When an S atom (in F2S; bonded to 2 F, and to 3 Co of the surface) of reacted SF4 (split into F2S (on Co) and 2 × F (on Co)) on clean Co(0001) (coverage 1.19 per nm²) is calculated with RPBE ΔSCF on r2SCAN+rVV10 geometries (remark: its lab check passed, but had no case like this; other products may be lower), the S 2p3/2 BE (vs. E<sub>F</sub>, one-point calibration to experiment) is 164.58 eV.